{"compound": "Hf3GeO8", "space_group": "No. 65", "system": "6 GPa", "method": "r²SCAN", "theoretical Eg^dir [eV]": 2.008}
{"compound": "GeTeO4", "space_group": "No. 65", "method": "TPSS", "hole effective mass (harmonic mean over directions) [m_0]": 0.552}